Simulation summary

## Cs₃WF₇ in P4/mbm, no. 127
r2SCAN+U results
mean Bader basin volume (Cs): 35.4 Å³
mean Bader basin volume (W): 11.4 Å³
mean Bader basin volume (F): 16.4 Å³